DFT results

When monoclinic C2HgN2Se2 (C2/m) is calculated with GLLB-SC, the electron effective mass is 0.69 m_0. When tetragonal Cu2InBO4 (I-4) is calculated with GGA-PBEsol, the average volume per atom is 10.6 Å³ per atom.